Calculated properties

We ran r2SCAN meta-GGA on Rb2Li2HfSe4 [C222] and found that its formation energy with respect to competing phases is 17 meV atom⁻¹.

We ran r2SCAN+rVV10 on double perovskite Cs2BiCuCl6 and found that its cell volume per atom is 28.2 Å³/atom.

We ran r2SCAN+rVV10 on K3BaVS5 [P63mc] and found that its magnetic moment is 0.00 μB/atom.

We ran r2SCAN meta-GGA on Rh2Sb [Pnma] (element: Sb) and found that its site-to-site spread in ¹²¹Sb Mössbauer isomer shift (max − min) is 0.00 mm/s and its quadrupole coupling eQV_zz of ¹²¹Sb is 4.61 mm/s.